Computed values

At the PBE+SOC level, InGa<sub>3</sub>As<sub>2</sub>Sb<sub>2</sub> [Amm2] (+4.5% biaxial strain in (010), no Poisson relaxation) shows a theoretical bandgap energy of 0.0 eV.
At the Stillinger-Weber (force field) level, Cd<sub>4</sub>S<sub>3</sub>Se [P3m1] shows a lowest optical phonon frequency at Γ (imaginary shown as negative) of 58.46 1/cm.
At the PBE level, CuMgO2 [P3m1] shows a heat of formation of -1.5 eV/atom.
According to PBEsol, MgZn<sub>3</sub>S<sub>4</sub> [P3m1] (+1% (0001) biaxial strain) has an E(ε) − E(0) of 1.520 meV per atom and an average in-plane stress (tensile positive) of 1.333 GPa.